First-principles data

| formula | space group | case | theory | result |
|---|---|---|---|---|
| ordered Sr0.5Ca1.5Ge | No. 26 | - | DFT (PBEsol) | E_f -0.64 eV per atom |
| Cr7 Se8 | No. 12 | V(Se)[0] defect (site 2 of 3), supercell of 30 atoms | DFT (PBEsol) | mean radial shift ⟨Δr⟩ of the defect's first neighbours (negative if inward) -0.316 Å; maximum host-atom displacement 1.018 Å |